{"formula": "rhombohedral CsGeBr₃(11-20)", "case": "t_film = 12.0 Å", "xc": "PBE+D3", "remark": "doubtful: it includes the strain energy of another functional's geometry", "E_surf [J/m^2]": 0.2}
{"formula": "rock-salt InN", "sg": "Fm-3m", "case": "(110) surface, 9.9 Å film", "xc": "PBE+D3", "remark": "doubtful: it includes the strain energy of another functional's geometry", "E_surf [J/m^2]": 1.8}
{"formula": "LaNiBN(100)", "sg": "P4/nmm, #129", "case": "t_film = 5.6 Å", "xc": "DFT (r2SCAN)", "remark": "doubtful: it includes the strain energy of another functional's geometry", "E_surf [J/m^2]": 1.7}
{"formula": "B2 CoFe(110)", "case": "t_film = 4.0 Å", "xc": "DFT (LDA)", "remark": "doubtful: it includes the strain energy of another functional's geometry", "E_surf [J/m^2]": 3.0}